Compound	Space group	System	Theory	Remark	Binding energy of interstitial I to the vacancy (positive if they attract, without zero-point energy) [eV]	Binding energy of interstitial I to the vacancy (positive if they attract, with zero-point energy from r2SCAN) [eV]
Pd	Fm-3m	I trapped at a vacancy, I in 12-fold Pd coordination	r2SCAN+rVV10 on rescaled r2SCAN geometries	not checked against measurements; run without spin, though r2SCAN would give the crystal moments; the small cell strains the interstitial, raising its energy	5.17	5.19